Calculated properties

Crystal & Case & Method & Remark & Quadrupole coupling C_Q of ⁷¹Ga [MHz] \\
\hline
amorphous indium gallium zinc oxide with an atomic ratio of In:Ga:Zn = 1:4:1 & Ga atom (bonded to 5 O; to 6 O without the defect; 2.52 Å from the defect) at interstitial H (charge +1; as a hydroxyl; nearest metals Ga at 2.5 Å, Ga at 2.5 Å, Ga at 2.7 Å, Ga at 2.7 Å and Ga at 2.8 Å) & HSE06 on r2SCAN geometries & such values missed their lab check; a learned potential made the glass & 17.1 \\
a-GaZnO (Ga:Zn = 5:1) & Ga atom (bonded to 4 O at 1.81 to 1.94 Å), quenched structure 1, no defects & LAK on r2SCAN geometries & such values missed their lab check; a learned potential made the glass & -20.1 \\